DFT results

At the r²SCAN+rVV10 level, hexagonal PtKSb (#194) shows a ρ$_{calc}$ of 6.68 g/cm³, an energy relative to competing phases of 135 meV/atom, a cohesive energy E$_{c}$ of 3.69 eV/atom and a N(E$_{F}$) of 0.74 per eV per atom. At the r2SCAN level, trigonal AlBaGeH (#156) shows a ρ$_{calc}$ of 4.59 g/cm³, an energy relative to competing phases of -92 meV/atom and a cohesive energy E$_{c}$ of 3.60 eV/atom. As measured, LuH2 (Fm-3m) has a density of 9.22 g/cm³ (fluorite). At the r2SCAN level, fluorite-type LuH2 (Fm-3m) shows a ρ$_{calc}$ of 9.45 g/cm³, a cohesive energy E$_{c}$ of 3.76 eV/atom and a N(E$_{F}$) of 0.18 per eV per atom. In the lab, SnTl4Se3 (tetragonal, P4/ncc) shows a density of 8.25 g/cm³ (experimental density). According to PBE, tetragonal SnTl$_{4}$Se$_{3}$ (#140) has a ρ$_{calc}$ of 8.30 g/cm³, an energy relative to competing phases of 40 meV/atom, a cohesive energy E$_{c}$ of 2.73 eV/atom and a N(E$_{F}$) of 0.011 per eV per atom. According to r2SCAN, cubic MgEu (#221) has a ρ$_{calc}$ of 4.50 g/cm³, an energy relative to competing phases of -11 meV/atom, a cohesive energy E$_{c}$ of 2.05 eV/atom and a N(E$_{F}$) of 0.75 per eV per atom. At the PBE level, Cs2AgAu (R-3m) shows a ρ$_{calc}$ of 4.36 g/cm³ and a cohesive energy E$_{c}$ of 1.86 eV/atom. According to PBE, orthorhombic sodium cobalt phosphate (NaCoPO$_{4}$) (#39) has a ρ$_{calc}$ of 2.91 g/cm³, an energy relative to competing phases of 24 meV/atom and a cohesive energy E$_{c}$ of 4.96 eV/atom. According to r2SCAN, tetragonal Ga$_{5}$MnZr (#123) has a ρ$_{calc}$ of 7.06 g/cm³, an energy relative to competing phases of 32 meV/atom, a cohesive energy E$_{c}$ of 3.65 eV/atom and a N(E$_{F}$) of 0.27 per eV per atom. According to r²SCAN+rVV10, orthorhombic AuPt$_{2}$CuS$_{3}$ (#74) has a ρ$_{calc}$ of 8.71 g/cm³ and a cohesive energy E$_{c}$ of 4.48 eV/atom. At the r²SCAN+U level, cubic LiCoCr₄O₈ (F4̄3m) shows a ρ$_{calc}$ of 4.71 g/cm³ and an energy relative to competing phases of 14 meV/atom. At the r²SCAN+D4 level, triclinic C$_{3}$H$_{2}$N$_{2}$Cl$_{12}$ (#1) shows a ρ$_{calc}$ of 1.95 g/cm³. At the PBE level, Sr5Si3 (I4/mcm) shows a ρ$_{calc}$ of 3.36 g/cm³, an energy relative to competing phases of -2 meV/atom, a cohesive energy E$_{c}$ of 3.12 eV/atom and a N(E$_{F}$) of 0.369 per eV per atom. According to r²SCAN+D4, orthorhombic aluminum oxyiodide (AlOI) (#29) has a ρ$_{calc}$ of 4.12 g/cm³ and an energy relative to competing phases of 82 meV/atom. According to r2SCAN, OsO3 (Pmmm) has a ρ$_{calc}$ of 7.33 g/cm³, a cohesive energy E$_{c}$ of 5.22 eV/atom and a N(E$_{F}$) of 0.33 per eV per atom. According to r2SCAN, triclinic Tb₃AuO₆ (P1̄) has a ρ$_{calc}$ of 9.32 g/cm³ and an energy relative to competing phases of -15 meV/atom. According to r2SCAN, trigonal TiBeN$_{2}$ (#156) has a ρ$_{calc}$ of 3.99 g/cm³ and a cohesive energy E$_{c}$ of 5.94 eV/atom. According to r2SCAN, Li9Ti2Ag7 (P4mm) has a ρ$_{calc}$ of 5.13 g/cm³, a cohesive energy E$_{c}$ of 2.54 eV/atom and a N(E$_{F}$) of 0.357 per eV per atom. At the r²SCAN+rVV10 level, GeSi2H (P-3m1) shows a ρ$_{calc}$ of 2.91 g/cm³, an energy relative to competing phases of 44 meV/atom and a cohesive energy E$_{c}$ of 3.96 eV/atom. When Pb2Pd3S2 (laflammeite, monoclinic) is measured, the density is 9.41 g/cm³ (natural mineral, calculated from X-ray cell). At the r2SCAN level, shandite-type Pb$_{2}$Pd$_{3}$S$_{2}$ shows a ρ$_{calc}$ of 9.09 g/cm³, an energy relative to competing phases of 9 meV/atom, a cohesive energy E$_{c}$ of 3.89 eV/atom and a N(E$_{F}$) of 0.26 per eV per atom. At the r2SCAN level, hexagonal CuTi$_{6}$Ge$_{2}$ (#189) shows a ρ$_{calc}$ of 5.74 g/cm³, a cohesive energy E$_{c}$ of 4.86 eV/atom and a N(E$_{F}$) of 0.839 per eV per atom. According to r²SCAN+rVV10, triclinic Cd$_{2}$BiI$_{7}$ (#2) has a ρ$_{calc}$ of 5.21 g/cm³, an energy relative to competing phases of 57 meV/atom and a cohesive energy E$_{c}$ of 2.11 eV/atom. As measured, PtTe2 (CdI2 type, P-3m1) has a density of 9.8 g/cm³ (single crystal, slightly Pt-deficient, trace S, hydrostatic weighing). According to r²SCAN+rVV10, PtTe2 (Pbca) has a ρ$_{calc}$ of 8.92 g/cm³, an energy relative to competing phases of 158 meV/atom and a cohesive energy E$_{c}$ of 3.98 eV/atom. According to r²SCAN+rVV10, monoclinic SnK$_{2}$S$_{2}$ (#11) has a ρ$_{calc}$ of 2.51 g/cm³, an energy relative to competing phases of 136 meV/atom and a cohesive energy E$_{c}$ of 3.29 eV/atom. According to r2SCAN, AgV2S4 (C2/m) has a ρ$_{calc}$ of 4.00 g/cm³, an energy relative to competing phases of 7 meV/atom, a cohesive energy E$_{c}$ of 4.35 eV/atom and a N(E$_{F}$) of 0.32 per eV per atom.